DFT-HSE06 run on BaV2CoO8 [P-3], (10-10) surface, 13.4 Å film finished: calculated VBM–CBM gap = 2.5 eV
DFT-PBEsol run on BaAgInP₂ [#12] finished: enthalpy of formation = -0.5 eV per atom
r2SCAN+D3(BJ) run on ScHCl [#166], W substituting for Sc, 1 of 8 replaced finished: average DOS within approximately ±0.4 eV of the Fermi level = 0.327 states/eV per atom
mBEEF run on PtNb₂Te₆ [#12], Mo substituting for Nb, 1 of 10 replaced finished: average DOS within approximately ±0.4 eV of the Fermi level = 0.266 states/eV per atom
DFT-HSE06 run on HfTa2Nb3N6 [P-6m2], S substituting for N (next to 6 Nb), 1 in 24 finished: average DOS within approximately ±0.4 eV of the Fermi level = 0.161 states/eV per atom
DFT-PBEsol run on BaSrTl2I6 [R3], neutral I vacancy (site 1 of 2), 30-atom cell, from the pure elements finished: formation energy = 3.4 eV
DFT-r2SCAN run on γ-anhydrous calcium sulfate [#181], Ta substituting for S, 1 of 6 replaced finished: ΔE_sub = -0.6 eV
r2SCAN+rVV10 run on WMn₂Si [#123], Al substituting for Si, 1 of 8 replaced (remark: doubtful) finished: net magnetic moment of the simulation cell (spin only) = 0.000 μ_B, highest spin magnetic moment among all atomic sites = 0.000 μ_B
DFT-PBEsol run on Sc₂TiO₅ [#36], Hf substituting for Sc (site 1 of 2), 1 of 12 replaced (remark: doubtful) finished: net magnetic moment of the simulation cell (spin only) = 0.342 μ_B, highest spin magnetic moment among all atomic sites = 0.229 μ_B
r2SCAN+SOC run on Y₉AgPd₅Cu₃ [#8], distant dopant pair finished: average DOS within approximately ±0.4 eV of the Fermi level = 0.635 states/eV per atom
OFR2 run on Ca4RhPd3 [P4/mmm] finished: average DOS within approximately ±0.4 eV of the Fermi level = 0.396 states/eV per atom
OFR2 run on K2TcF6 [P-3], Ba substituting for K, 1 in 6 (remark: doubtful: it includes the strain energy of another functional's geometry) finished: ΔE_sub = -2.8 eV
DFT-PBEsol run on Mg₃ZnCd₂S₄Se₂ [#1] finished: direction-averaged hole mass mh (harmonic mean) = 0.522 mₑ, median optical excitation energy = 5.873 eV, enthalpy of mixing ΔH_mix from the Cmc21 end members Mg₂CdS₂Se and Zn₂CdS₂Se = 3.469 meV/atom
DFT-r2SCAN run on ordered ScIn₀.₈Ga₀.₂ [#123] finished: enthalpy of formation = -0.6 eV per atom
DFT-r2SCAN run on strontium zinc tungstate [#87], K substituting for Sr, 1 of 6 replaced (remark: doubtful) finished: net magnetic moment of the simulation cell (spin only) = 0.182 μ_B, highest spin magnetic moment among all atomic sites = 0.031 μ_B
HSE12s run on Sc₅PtPd₂ [#69], neutral Pd vacancy, periodic cell with 32 atoms finished: average DOS within approximately ±0.4 eV of the Fermi level = 0.845 states/eV per atom
HSE03 run on USbTe(1 0 0) [#129], 6.4 Å slab finished: highest spin magnetic moment among all atomic sites = 2.565 μ_B
DFT-r2SCAN run on CdZn₄SeTe₄(1 0 0) [#44], 4.3 Å slab finished: calculated VBM–CBM gap = 2.7 eV
DFT-PBEsol run on Ba₄PdSeI₂ [#10] finished: average DOS within approximately ±0.4 eV of the Fermi level = 0.719 states/eV per atom
PET-OMat-S (machine-learned potential) run on Au₂InSb [#6] (remark: doubtful: it relaxed to a cell whose proportions differ from the given one's by over 8%) finished: volume = 23 Å³/atom
DFT-HSE06 run on AgSbS2 [Pnma], (010) surface, 9.6 Å film finished: calculated VBM–CBM gap = 2.2 eV [experiment: bulk AgSbS2 (phase not stated): band gap = 1.72 eV]
vdW-DF-cx run on Hf₃S₃Se₂Te [#156], Bi substituting for Te, 1 of 4 replaced (remark: doubtful: it includes the strain energy of another functional's geometry) finished: ΔE_sub = 1.3 eV
DFT-HSE06 run on ordered In₀.₅Ga₀.₅N, (100)-oriented film, ~8 Å thick ({11-20} of the parent hexagonal lattice), outermost In replaced by Sc finished: calculated lowest direct band-gap energy E_dir = 2.381 eV
rev-vdW-DF2 run on LaPt₃Sb [#107], neutral Sb self-interstitial, relative to the pure elements, supercell of 25 atoms (remark: doubtful: it includes the strain energy of another functional's geometry) finished: formation energy = 1.2 eV